Calculated properties

gas-phase dissociative electron attachment e⁻ + Si(iBu)F3 → Si(iBu)F2⁻ + F by PBE0-D3(BJ)//ωB97X-D3(BJ) (remark: not checked against measurements) => thermochemical threshold energy at 0 K 5.23 eV
gas-phase ion-pair formation e⁻ + RhCp(C2H4) → Rh(C2H4)⁺ + Cp⁻ + e⁻ by B2GP-PLYP-D3(BJ)//ωB97X-D3(BJ) (remark: not checked against measurements) => thermochemical threshold energy at 0 K 8.85 eV
gas-phase dissociative ionization e⁻ + NbO(OMe)2 → Nb(OMe)2⁺ + O + 2 e⁻ by B2GP-PLYP-D3(BJ)//ωB97X-D3(BJ) (remark: not checked against measurements) => thermochemical threshold energy at 0 K 14.02 eV
the gas-phase ion-pair formation e⁻ + CF3CH2OCF2CHF2 → CHF2CFOCH2CF3⁺ + F⁻ + e⁻, parent molecule: 1,1,2,2-tetrafluoroethyl 2,2,2-trifluoroethyl ether by PBE0-D3(BJ)//ωB97X-D3(BJ) (remark: not checked against measurements) => thermochemical threshold energy at 0 K 9.46 eV
gas-phase dissociative ionization e⁻ + CoMe(CO)2 → Co(CO)2 + CH3⁺ + 2 e⁻ by ωB97M-V//ωB97X-D3(BJ) (remark: not checked against measurements; the double hybrid and the other functionals disagree) => thermochemical threshold energy at 0 K 11.70 eV
the gas-phase dissociative electron attachment e⁻ + BiBr2 → BiBr⁻ + Br by PBE0-D3(BJ)//ωB97X-D3(BJ) (remark: not checked against measurements) => thermochemical threshold energy at 0 K 0.64 eV
gas-phase dissociative ionization e⁻ + MnCp(NH2) → MnCp + NH2⁺ + 2 e⁻ by ωB97M-V//ωB97X-D3(BJ) (remark: not checked against measurements) => thermochemical threshold energy at 0 K 14.50 eV
gas-phase dissociative electron attachment e⁻ + AlBr3(OMe2) → AlBr2(OMe2)⁻ + Br by B2GP-PLYP-D3(BJ)//ωB97X-D3(BJ) (remark: not checked against measurements) => thermochemical threshold energy at 0 K 2.95 eV
the gas-phase ion-pair formation e⁻ + GeH(OMe)2 → GeH(OMe)⁻ + OCH3⁺ (rearranged) + e⁻ by PBE0-D3(BJ)//ωB97X-D3(BJ) (remark: not checked against measurements) => thermochemical threshold energy at 0 K 8.75 eV
the gas-phase dissociative ionization e⁻ + C2HF3 → CHF=CF⁺ + F + 2 e⁻, parent molecule: trifluoroethylene by PBE0-D3(BJ)//ωB97X-D3(BJ) (remark: a ground state's spin is unsure) => thermochemical threshold energy at 0 K 15.21 eV
gas-phase dissociative electron attachment e⁻ + MoCl3(OEt) → MoCl3⁻ + OEt by PBE0-D3(BJ)//ωB97X-D3(BJ) (remark: not checked against measurements; a structure keeps a stray imaginary mode) => thermochemical threshold energy at 0 K 0.79 eV
GeH<sub>2</sub>(SH)⁺ formation from gas-phase GeH<sub>3</sub>(SH) (e⁻ + GeH<sub>3</sub>(SH) → GeH<sub>2</sub>(SH)⁺ + H + 2e⁻) by CCSD(T)//ωB97X-D3(BJ) (remark: not checked against measurements) => thermochemical threshold energy at 0 K 10.82 eV
gas-phase dissociative ionization e⁻ + WO2(OMe)2 → WO(OMe)2⁺ + O + 2 e⁻ by ωB97M-V//ωB97X-D3(BJ) (remark: not checked against measurements) => thermochemical threshold energy at 0 K 14.09 eV
gas-phase dissociative electron attachment e⁻ + Si(OMe)3(OtBu) → Si(OMe)3⁻ + OtBu by r2SCAN-D4//ωB97X-D3(BJ) (remark: not checked against measurements) => thermochemical threshold energy at 0 K 3.85 eV
gas-phase ion-pair formation e⁻ + InCl2(NEt2) → InCl2⁻ + NEt2⁺ (rearranged) + e⁻ by B2GP-PLYP-D3(BJ)//ωB97X-D3(BJ) (remark: not checked against measurements) => thermochemical threshold energy at 0 K 4.16 eV
gas-phase ion-pair formation e⁻ + GeMe2I2 → GeMe2I⁺ + I⁻ + e⁻ by r2SCAN-D4//ωB97X-D3(BJ) (remark: not checked against measurements) => thermochemical threshold energy at 0 K 6.67 eV
electron-attachment-induced fragmentation of vapor-phase TeCl<sub>4</sub> into TeCl<sub>3</sub>⁻ and neutral Cl by PBE0-D3(BJ)//ωB97X-D3(BJ) (remark: not checked against measurements) => thermochemical threshold energy at 0 K -1.16 eV
gas-phase dissociative ionization e⁻ + BCl2(SMe) → BCl(SMe) + Cl⁺ + 2 e⁻ by CCSD(T)//ωB97X-D3(BJ) (remark: not checked against measurements) => thermochemical threshold energy at 0 K 17.92 eV
dissociative electron capture by Y(SH) to form Y + SH⁻ in the gas phase by r2SCAN-D4//ωB97X-D3(BJ) (remark: not checked against measurements; an atom's spin-orbit lowering may be too small) => thermochemical threshold energy at 0 K 1.41 eV
electron-attachment-induced fragmentation of vapor-phase MoClBr<sub>4</sub> into MoBr<sub>4</sub>⁻ and neutral Cl by B2GP-PLYP-D3(BJ)//ωB97X-D3(BJ) (remark: not checked against measurements) => thermochemical threshold energy at 0 K -0.62 eV
gas-phase dissociative ionization e⁻ + SnMe3F → SnMe2F⁺ + CH3 + 2 e⁻ by ωB97M-V//ωB97X-D3(BJ) (remark: not checked against measurements) => thermochemical threshold energy at 0 K 10.04 eV
the gas-phase dissociative electron attachment e⁻ + RuO2(OH) → RuO2 + OH⁻ by PBE0-D3(BJ)//ωB97X-D3(BJ) (remark: not checked against measurements) => thermochemical threshold energy at 0 K 1.68 eV
gas-phase dissociative ionization e⁻ + MoO2Cl2(OMe2) → MoO2Cl(OMe2)⁺ + Cl + 2 e⁻ by ωB97M-V//ωB97X-D3(BJ) (remark: not checked against measurements) => thermochemical threshold energy at 0 K 10.70 eV
dissociative electron capture by AsCl<sub>2</sub>(SH) in the gas phase giving AsCl<sub>2</sub> + SH⁻ by B2GP-PLYP-D3(BJ)//ωB97X-D3(BJ) (remark: not checked against measurements) => thermochemical threshold energy at 0 K 0.27 eV
reaction GaF(g) + e⁻ → Ga⁺(g) + F⁻(g) + e⁻ by B2GP-PLYP-D3(BJ)//ωB97X-D3(BJ) (remark: not checked against measurements) => thermochemical threshold energy at 0 K 8.57 eV
gas-phase ion-pair formation e⁻ + YH(NHMe)2 → YH(NHMe)⁻ + NHMe⁺ (rearranged) + e⁻ by CCSD(T)//ωB97X-D3(BJ) (remark: not checked against measurements) => thermochemical threshold energy at 0 K 8.96 eV
gas-phase dissociative electron attachment e⁻ + MoCp(OMe) → Mo(OMe)⁻ + Cp by B2GP-PLYP-D3(BJ)//ωB97X-D3(BJ) (remark: not checked against measurements) => thermochemical threshold energy at 0 K 3.85 eV
gas-phase dissociative electron attachment e⁻ + TiCpH → TiH⁻ + Cp by ωB97M-V//ωB97X-D3(BJ) (remark: not checked against measurements) => thermochemical threshold energy at 0 K 3.70 eV
gas-phase dissociative ionization e⁻ + Zn(OEt)2 → Zn(OEt) + OEt⁺ (rearranged) + 2 e⁻ by PBE0-D3(BJ)//ωB97X-D3(BJ) (remark: not checked against measurements) => thermochemical threshold energy at 0 K 9.74 eV
EI fragmentation Ni(CO)<sub>4</sub> + e⁻ → [CO]⁺ + Ni(CO)<sub>3</sub> + 2e⁻ (gas phase) by PBE0-D3(BJ)//ωB97X-D3(BJ) (remark: not checked against measurements) => thermochemical threshold energy at 0 K 15.11 eV
gas-phase dissociative ionization e⁻ + Rh(C5Me5)(CO) → Rh(C5Me5) + CO⁺ + 2 e⁻ by PBE0-D3(BJ)//ωB97X-D3(BJ) (remark: not checked against measurements; a ground state's spin is unsure) => thermochemical threshold energy at 0 K 16.18 eV
gas-phase ion-pair formation e⁻ + TeH(NEtMe) → Te(NEtMe)⁺ + H⁻ + e⁻ by PBE0-D3(BJ)//ωB97X-D3(BJ) (remark: not checked against measurements; a ground state's spin is unsure) => thermochemical threshold energy at 0 K 9.19 eV